Within AM05, LaCuIrGe2 [I-4m2] is found to have an electronic density of states near the Fermi level (within about 0.4 eV) of 0.645 states/eV per atom.
Ti6Mo3WRh2 [I4mm] was studied in PBEsol, where its volume equals 15.0 Å^3/atom.
Zn at the Mg position (4-fold site) in Mg2Ge3O8 [P63mc] (1-in-4 replacement) was studied in r2SCAN+D3(BJ)-ATM, where its theoretical largest spacing between adjacent energy levels near the Fermi level equals 3.502 eV and its theoretical electronic gap between occupied and empty levels equals 3.502 eV.
Within SevenNet-l3i5 (machine-learned potential), the (111) face of Sc6In2O [Fm-3m] (5.1 Å thick layer) is found to have a γ_surf of 0.96 J/m².
Within r2SCAN, Zr at the Gd position (3-fold site) in Gd3CI3 [P21/m] (1-in-12 replacement) (remark: doubtful: it includes the strain energy of another functional's geometry) is found to have a substitution energy E_sub of 0.49 eV.
P at the S position (site 2 of 2) in a sheet of Sn3S5Se (1-in-20 replacement) was studied in r2SCAN, where its theoretical largest spacing between adjacent energy levels near the Fermi level equals 1.319 eV.
Within PET-MAD-S 1.6 (machine-learned potential), the (010) face of Cs3NaTe4 [Immm] (9.7 Å thick layer) is found to have a γ_surf of 0.34 J/m².
Within WC, CuAg3Cd2Sn2Se8 [C2] (remark: doubtful: it includes the strain energy of another functional's geometry) is found to have a mixing energy relative to Cu2CdSnSe4 and Ag2CdSnSe4 in the I-42m structure of 1.601 meV per atom.